Calculated properties

Formula; System; Theory; Remark; e²Qq/h for ⁶³Cu [MHz]
argutite (GeO2); point defect Cu_Ge, charge +1, spin 2, about C2v symmetry, nucleus: Cu with 6 O at 1.90 to 1.98 Å, part of the defect and with the most spin; DD-PBE0 on HSE06 geometries; "not checked against measurements; the sign means little, as η is near 1"; -8.42
low quartz (SiO2); (Cu_i + C_O) complex, charge +2, spin 1/2, about C1 symmetry, nucleus: Cu with 2 O at 1.86 to 1.89 Å and 1 C at 2.11 Å, part of the defect, 2.11 Å from the atom with the most spin; r2SCAN on HSE06 geometries; "not checked against measurements; may be spin-contaminated"; 66.1